According to r²SCAN with semicore states, an O atom (bonded to 3 Ga at 1.82 to 2.01 Å) in amorphous In-Ga-Zn-O (In:Ga:Zn = 1:4:1) (defect-free, quenched sample 7) (remark: such values missed their lab check; a learned potential made the glass) has a ¹⁷O NMR quadrupolar coupling parameter C_Q of 4.99 MHz. According to ωB97M-V/SMD//B3LYP-D4, the aqueous cleavage of the Si-Si bond of SiF3-SiH2SiH3 (a cluster model of silicon) by OH⁻ (3 further explicit waters, etchant at 1 mol/L, associative path) (remark: this method missed its lab check) has an activation free energy at 25 °C (largest rise from the reactants or any earlier minimum) of 61.6 kJ/mol and a log10 of the Eyring rate constant per bond (s⁻¹) at 25 °C and 1 M etchant of 2.0. According to PBEsol on r²SCAN+rVV10 geometries, a free-standing rhombohedral (R3) HfO2(111) slab with 5 cation layers (indexed on a 5.1 × 5.1 × 5.1 Å cell, with 1 HF taken up on each face per 44 Å² cell, faces named by its polarization as cut) (remark: not checked against measurements; the film left that phase as it relaxed, and what it became depends on the search; sensitive to the arrangement of H) has a vacuum level offset ΔE_vac (positive polar face minus negative polar face) of 0.00 eV. According to DD-RSH-CAM, interstitial Al in α-GeTe (R3m) (remark: a lower state may be missing; the guest may have taken a host atom's site; spin-orbit coupling matters here, and is left out; this method missed its lab check) has an ε(+1/-1) − Ev of 0.15 eV and an Ec − ε(+1/-1) of 0.39 eV. According to r²SCAN+rVV10, the reaction Ga-O + NH3 → Ga-NH2 + H-O of one molecule with one Ga-O bond in a-Ga2O3 (at one 1.84 Å bond picked as typical, with the attacked Ga bonded to 4 O, and the leaving O to 3 Ga at angles of 114° and 114° to the bond) (remark: this method missed its lab check on reaction energies; a learned potential made the glass; other bonds change too; the search is unsure in glasses with a metal; the attacked bond doesn't fully break; includes a lasting rearrangement of the glass) has a reaction energy ΔE referenced to the isolated molecule and the bare glass, negative if favorable of 1.01 eV. According to harmonic transition-state theory on r²SCAN+rVV10//rev-vdW-DF2, H loss from adsorbed AlH(CH3)2 to give Al(CH3)2* and H* on the Al/Ni termination of NiAl(110) after preadsorption of 7.5 CH3/nm² (0.94 nm² cell) (remark: the same calculation in rev-vdW-DF2 missed its lab check on clean surfaces' barriers; the layer has a lower arrangement that the search missed; counts from the reactant's rearranged layer; the top may be too high, as its layer is in a higher form than the reactant's) has a log10(sr) at 300 °C, with sr the reactive sticking coefficient without blocking by the layer of 0.0. According to BEEF-vdW on rescaled rev-vdW-DF2 geometries, S in place of one N atom 2.1 Å below the TiN(100) surface (remark: the same calculation in rev-vdW-DF2 missed its lab check on pure metals) has a substitution energy (S taken from gaseous H2S minus H2, N returned to gaseous NH3 minus 3/2 H2) of 2.69 eV and a segregation energy E_seg with respect to the same type of site at a depth of 4.3 Å (negative if this site is favoured) of 0.27 eV. At the r²SCAN level, a Ga atom (bonded to 4 O; 3.60 Å from the defect) at interstitial H (charge -1; as a hydroxyl; nearest metals Ga at 2.3 Å, Ga at 2.3 Å, Zn at 3.0 Å, Ga at 3.0 Å and Ga at 3.1 Å) in amorphous Ga-Zn oxide (Ga:Zn = 5:1) (remark: not checked against measurements; a learned potential made the glass; the structure isn't a minimum in HSE06; metals trap two of the electrons; without the cell's charged background, about 0.2 eV higher per unit of positive charge; with the core hole its sign may differ) shows an initial-state chemical shift of the Ga 1s binding energy from its mean in the defect-free film of -0.06 eV and a defect-induced initial-state shift in the Ga 1s binding energy of the same atom of -0.15 eV. At the RPBE//rev-vdW-DF2 level, Al(C2H5)3* → Al(C2H5)2* + C2H5* over Al3Sc(111) terminated by Al and Sc, cyclopentadienyl precoverage 2.5 nm⁻² (2.03 nm² cell) (remark: the clean surface's cell may differ in width) shows a ΔEa,app (covered − clean), with gas-phase reference states of 1.09 eV. According to rev-vdW-DF2 on r²SCAN+rVV10 geometries, one H2O molecule in a-Hf2Si2O5N2 (remark: not checked against measurements; a learned potential made the glass; for the intact gas, which may also react with the glass) has a dissolution energy at the most favourable site (referenced to the free gas, negative for binding, 5-cell median) of -1.09 eV. According to HSE, interstitial hydrogen in amorphous indium tungsten oxide (In:W = 14:1) (mean over samples) (remark: a learned potential made the glass; the activation energy is too high, to judge by measurements on In-Ga-Zn oxides) has a long-range Em from the lowest-energy site in the +1 charge state of 1.32 eV. According to PBEsol ΔSCF on HSE06 geometries, an Al atom (bonded to 4 O at 1.75 to 1.83 Å; 2.4 Å from the defect's centre; 2.3 Å into the amorphous Al2O3 from the interface) at an O vacancy with added 2 H (charge +2; 0.6 Å into the amorphous Al2O3 from the interface) in a stack of amorphous Al2O3 on the (-201) surface of β-Ga2O3 (remark: atoms' shifts narrowly missed their lab check; one small model of the interface; the glass has partly ordered; atoms move off their sites; the frozen core made Al's shifts 12% off in test molecules) has an Al 2p core-level shift relative to the same atom in the defect-free structure of 1.20 eV, an initial-state contribution to the Al 2p core-level shift relative to the same atom without the defect of 1.21 eV and a screening part of the defect-induced Al 2p core-level shift (same atom, with vs. without the defect) of -0.01 eV. According to HSE06-D3(BJ)//r²SCAN+rVV10, the etch step (*Ge)(*Si)SiCl2 + Cl2(g) → (*Ge)SiCl3 + *SiCl (Cl2 breaking the Si-Si back bond; once the site has reacted with 1 Cl2; Ge in place of one of the site's Si neighbours) on Si(100)-(2×1), with one Cl on each dimer atom (1.18 nm² cell) (remark: not checked against measurements; includes the strain of a crowded layer) has an energy change on forming the product from the separated reactants of -2.40 eV and a reaction energy ΔE at the best site identified (product minus isolated reactants) of -2.65 eV. According to r²SCAN-D4//ωB97X-D3(BJ), the gas-phase ligand exchange Ir(acac)(cod) + TiCl4 → Ir(cod)Cl + Ti(acac)Cl3 (acac: acetylacetonate, cod: 1,5-cyclooctadiene) (remark: not checked against measurements) has an enthalpy of the singlet transition state for step 1 of 2 relative to the separated reactants at 298 K of -20.3 kJ/mol. At the r²SCAN level, an O atom (bonded to 1 In and 2 Zn; 3.57 Å from the defect) at an O vacancy (charge 0; the missing O was bonded to 2 In and 2 Zn; nearest metals In at 1.8 Å, Zn at 1.8 Å, Zn at 2.5 Å, In at 2.7 Å and Zn at 3.1 Å) in amorphous In-Zn oxide (In:Zn = 1:2) (remark: such values missed their lab check; a learned potential made the glass) shows a ¹⁷O NMR quadrupolar coupling parameter C_Q of 3.13 MHz and a quadrupolar asymmetry parameter ηQ of 0.34. According to optB86b-vdW on r²SCAN geometries, La dissolved in hexagonal molybdenum phosphide (MoP) (No. 187) (rich limits set by the pure elements or spontaneous vacancies, ignoring other compounds) (remark: the same calculation in r2SCAN missed its lab check; this route is in doubt) has a Q (V_Mo mechanism, equilibrium, Mo-rich, from the most stable site) of 5.72 eV and an activation energy for Mo-vacancy-mediated diffusion at equilibrium under P-rich conditions, referenced to the most stable site of 4.35 eV. According to HSE06 ΔSCF on r²SCAN+rVV10 geometries, a C atom (in C16H40N4Ta, which has no bond to the surface; bonded to 2 H, N and C; one of 6 alike) of reacted Ta(NtBu)(NEt2)3 (turned into C16H40N4Ta (with H from the slab, with no bond to the surface)) on OH- and NH-covered beta-phase Si3N4(0001) (6.0 and 6.0 per nm², respectively) (coverage 0.67 per nm²) (remark: not checked against measurements; the surface is metastable, as it has a lower form; other products may be lower) has a core-level C 1s binding-energy shift (relative to C bonded to 2 H, N and C in gaseous Ta(NtBu)(NEt2)3, a mean over 6 such atoms) of 0.82 eV. According to RPBE on r²SCAN+rVV10 geometries, single Bi adatom on suspended monolayer 1H (trigonal prismatic) MoS2 with one Mo site occupied by Re (remark: the same calculation in r2SCAN+rVV10 missed its lab check; may not be converged) has an adsorption energy at the most stable site, relative to the isolated atom (positive = bound) of 0.21 eV and a ΔE at the most stable site, relative to an adatom on the defect-free sheet of -0.26 eV. According to CCSD(T)//ωB97X-D3(BJ), the gas-phase dissociative ionization e⁻ + Ta(OMe)3 → Ta(OMe)2 + OCH3⁺ (rearranged) + 2 e⁻ (remark: not checked against measurements; a ground state's spin is unsure) has a thermodynamic threshold energy at 0 K of 12.00 eV. According to r²SCAN with a full core hole, an O atom (of a hydroxyl; neighbours Ga at 1.97 Å (which has 5 O), Ga at 1.99 Å (5 O), Zn at 2.37 Å (5 O); H at 0.990 Å; 0.99 Å from the defect) at interstitial H (charge +1; as a hydroxyl; nearest metals Ga at 2.3 Å, Ga at 2.5 Å, Ga at 2.5 Å, In at 2.6 Å and Zn at 3.0 Å) in amorphous In-Ga-Zn-O (In:Ga:Zn = 2:2:1) (1 eV broadening, energy scale calibrated to ZnO's measured peak) (remark: such values missed their lab check; a learned potential made the glass) has a rising-edge energy at 0.25 Mb in the O K-edge absorption spectrum of 534.23 eV, a normalized first moment of the O K-edge XAS spectrum over 528–548 eV of 539.88 eV, an O K-edge XAS peak position (1st of 3 peaks) of 536.6 eV, a photon energy of O K-edge absorption peak 2 of 3 of 538.1 eV and an energy of the 3rd of 3 peaks in the O K-edge XAS spectrum of 546.5 eV. According to ωB97M-V//ωB97X-D3(BJ), gas-phase loss of pyridine from ScCl3(py) (py: pyridine) (remark: not checked against measurements) has a 0 K bond dissociation energy of 1.72 eV. According to optB88-vdW//rev-vdW-DF2, CH3 adsorbed on (110)-oriented, Al/Rh-terminated RhAl after prior adsorption of 4.0 Cl atoms per nm² (1.01 nm² cell) (remark: the same calculation in rev-vdW-DF2 missed its lab check on clean surfaces) has an energy of adsorption (negative = exothermic) of -1.67 eV and an adsorption energy relative to that on the clean surface (positive = destabilized) of 0.16 eV. According to optB88-vdW//rev-vdW-DF2, CH3CHCH2_ads on platinum (111) (remark: the same calculation in rev-vdW-DF2 missed its lab check) has an energy of adsorption (negative = exothermic) of -1.48 eV and a reaction energy of formation from gaseous CH4 and gaseous H2 of 1.32 eV. According to HSE06 + one-dimensional multiphonon theory, a defect pair of Ga-site In and the N self-interstitial in gallium nitride (GaN) (net spin 2 μB at charge +1 and 1 μB at charge 0, in a metastable form at charge 0) (remark: the pair isn't bound at some charges; other routes probably dominate; such values missed their lab check badly, and real capture can be far faster) has a direct multiphonon-emission cross section for conduction-band electron capture at room temperature, q = +1 of 4.7e-17 cm², a direct multiphonon-emission cross section for conduction-band electron capture at 150 K, q = +1 of 8.5e-17 cm², a direct multiphonon-emission cross section for conduction-band electron capture at 450 K, q = +1 of 3.8e-17 cm², a nonradiative electron capture coefficient at room temperature, direct multiphonon emission, for a center initially in charge state +1 of 1.2e-09 cm³/s and an Ea of the electron capture cross section around 300 K, defect initially in charge state +1 of -0.02 eV.